First-principles data

PET-OMat-S (machine-learned potential) predicts that vanadium substituting for Hg (next to 4 Te) in Hg3STe2 [P3m1, no. 156] (1 in 12) has a substitutional energy of 0.43 eV.